WC run on Ru2AgNiAl4 (P4mm, No. 99) finished: volume = 13.7 Å3/atom